Computed values

Within LAK with a full core hole on r2SCAN geometries, an O atom (neighbours Ga at 1.83 Å (which has 4 O), Zn at 2.03 Å (4 O), Zn at 2.06 Å (4 O), In at 2.30 Å (6 O)) in amorphous mixed oxide of indium, gallium and zinc in the atomic proportions 1:3:2 (defect-free, melt-quenched sample 5, broadened by 1 eV, energy scale aligned to the experimental peak of ZnO) (remark: not checked against measurements; a learned potential made the glass) is found to have an oxygen K-edge photoabsorption cross section at peak 1 of 3 of 1.29 Mb, a X-ray absorption cross-section σ at the 2nd of 3 O K-edge peaks of 0.52 Mb and an O K-edge XANES peak cross-section (peak 3 of 3) of 0.36 Mb.